DFT results

Calculations on MnNiS2 (P-4m2) with HSE06 (remark: doubtful: it includes the strain energy of another functional's geometry) yield an E$_f$ of 0.01 eV atom⁻¹.
With SevenNet-l3i5 (machine-learned potential), we obtain for LaY2Co4In2 (C2/m) an E$_f$ of -0.25 eV atom⁻¹.
With r2SCAN, we obtain for Zr3RuZn2 (I4/mmm) (I4/mmm order with 67% unlike pairs) an E$_f$ of -0.39 eV atom⁻¹.
With PBEsol, we obtain for Ti$_4$InPbN$_2$ (#187) an E$_f$ of -1.15 eV atom⁻¹.
With LDA, we obtain for ordered Mg$_{0.5}$Zn$_{0.5}$Se (#187) an E$_f$ of -0.81 eV atom⁻¹.
Calculations on KNaCu2S2 (Pmma) (Cm order with 57% unlike pairs) with r2SCAN yield an E$_f$ of -0.81 eV atom⁻¹.
Calculations on PtCuPTe$_2$ (#36) with PBEsol yield an E$_f$ of -0.24 eV atom⁻¹.
With MACE-MPA-0 (machine-learned potential), we obtain for CuFe2Si (Fm-3m) an E$_f$ of -0.11 eV atom⁻¹.
With rVV10, we obtain for Ta$_2$CrTe$_6$ (#12) an E$_f$ of -0.19 eV atom⁻¹.
With PET-OMat-S (machine-learned potential), we obtain for Fe5PtCoNi3 (P4mm) an E$_f$ of -0.05 eV atom⁻¹.
With HSE06, we obtain for La$_2$Cr$_3$Si (#194) (remark: doubtful: it includes the strain energy of another functional's geometry) an E$_f$ of 0.78 eV atom⁻¹.
With PBEsol, we obtain for RuNiSi (#129) an E$_f$ of -0.45 eV atom⁻¹.
With WC, we obtain for TlTaF$_8$ (#38) an E$_f$ of -2.67 eV atom⁻¹.
With PBEsol+D3(BJ), we obtain for Sr4Zn2N2AsP (Pm) (remark: doubtful: it includes the strain energy of another functional's geometry) an E$_f$ of -0.89 eV atom⁻¹.
With r2SCAN-L, we obtain for AgSnBi$_2$Te$_4$ (#10) an E$_f$ of -0.15 eV atom⁻¹.
Calculations on MgZn2SSe2 (P3m1) with PET-OMat-S (machine-learned potential) yield an E$_f$ of -0.71 eV atom⁻¹.
Calculations on CuInBr4 (I-4) with r2SCAN yield an E$_f$ of -0.90 eV atom⁻¹.
Calculations on CdGaAsSe (R3m) with HSE06 (remark: doubtful: it includes the strain energy of another functional's geometry) yield an E$_f$ of -0.56 eV atom⁻¹.
Calculations on In$_4$Se$_3$S$_2$ (#12) with HSE06 (remark: doubtful: it includes the strain energy of another functional's geometry) yield an E$_f$ of -0.54 eV atom⁻¹.
Calculations on TaW8 (I4/mmm) with LDA (remark: doubtful: it includes the strain energy of another functional's geometry) yield an E$_f$ of -0.03 eV atom⁻¹.
Calculations on Y$_4$AuZn (#123) with vdW-DF-C09 yield an E$_f$ of -0.38 eV atom⁻¹.
Calculations on AuIn (#11) with optPBE-vdW yield an E$_f$ of -0.23 eV atom⁻¹. Measurements on AuIn (phase not stated) find a formation enthalpy of -10.8 kcal/mol (298.15 K).
With rev-vdW-DF2, we obtain for TaMo$_3$S$_7$Te (#156) an E$_f$ of -0.95 eV atom⁻¹.
Calculations on Fe$_2$Au$_6$Ni (#12) with MACE-MPA-0 (machine-learned potential) yield an E$_f$ of 0.11 eV atom⁻¹.